DFT results

crystal, system, functional, remark, result
clean Cu(111) surface, "full inhibitor layer of 3-hexyne (bound by hexyne → C6H9* + ½ H2), supercell area 1.48 nm², surface density 2.7 molecules per nm²", RPBE//r2SCAN+rVV10, r2SCAN+rVV10 missed its lab check on layers' densities and losses, mean reaction energy per molecule 1.28 eV; reaction energy of putting back the most weakly held molecule 1.92 eV
gaseous Ir(CO)(NO), name: carbonyl(nitrosyl)iridium, CCSD(T)//ωB97X-D3(BJ), not checked against measurements, vertical ionization energy 9.08 eV; vertical electron affinity 1.04 eV; adiabatic electron affinity 1.38 eV; anion vertical detachment energy 1.76 eV